First-principles data

1. Li-Zr-Ru-Bi compound LiZrRuBi (F-43m, no. 216): DFT-PBEsol (remark: doubtful) ⟨ε∞⟩ 20.55, isotropically averaged refractive index n(λ → ∞) 4.534
2. AgAlSeS (Cc, no. 9): DFT-PBEsol ⟨ε∞⟩ 6.747, isotropically averaged refractive index n(λ → ∞) 2.598
3. In2HfCl2Br4 (C2/m, no. 12): DFT-PBEsol ⟨ε∞⟩ 4.944, isotropically averaged refractive index n(λ → ∞) 2.223
4. Zn6S5Te (Cm, no. 8): DFT-PBEsol (remark: doubtful) ⟨ε∞⟩ 6.681, isotropically averaged refractive index n(λ → ∞) 2.585
5. ordered In0.75Al0.25P (I-42m, no. 121), (100) plane strained biaxially by -1.6%: DFT-PBEsol (remark: doubtful) ⟨ε∞⟩ 10.20, isotropically averaged refractive index n(λ → ∞) 3.194
6. lithium zinc scandium selenide LiZn2ScSe4 (I-42m, no. 121): SG4 ⟨ε∞⟩ 6.383, isotropically averaged refractive index n(λ → ∞) 2.526, refractive index difference ne − no 0.071
7. CsPbTlCl6 (P312): DFT-r2SCAN ⟨ε∞⟩ 2.842, isotropically averaged refractive index n(λ → ∞) 1.686
8. AgInAt4 (I-4, no. 82), (001) plane strained biaxially by +1.6%: r²SCAN+D4 ⟨ε∞⟩ 4.873, isotropically averaged refractive index n(λ → ∞) 2.207